DFT results

With HSE06+D3(BJ), we obtain for Br incorporated on the Se sublattice in trigonal Hf2SnS5Se (P3m1, no. 156) (substitution level 1/4) a calculated widest DOS gap near the Fermi level E_F of 1.359 eV and a calculated HOMO-LUMO gap of 0.000 eV.
With HSE06, we obtain for the (100) surface of CaZn2AlSi (I-4m2) (4.0 Å film) a calculated energy gap of 0.00 eV.
With HISS, we obtain for an isolated sheet of monoclinic SrPb2O2Cl2 (C2/m, no. 12) (1L) (remark: doubtful) a hole effective mass (harmonic mean over directions) of 7.687 m_e.
With PBEsol, we obtain for monoclinic CsZnBr3(110) surface (C2/m, no. 12) (7.7 Å thin film) a conduction band minimum below the vacuum level of 2.42 eV.